crystal  theory  minimum adatom–W distance in the ground-state adsorption geometry [Å]  adatom height at the lowest-energy site, relative to the outermost atom of the clean surface [Å]  net atomic charge from Bader analysis at the most stable site [e]  absolute Hirshfeld spin moment of the adatom at its most stable site [μ_B]
a single S adatom on W(211)  PBEsol  2.39  1.32  -0.84  0.00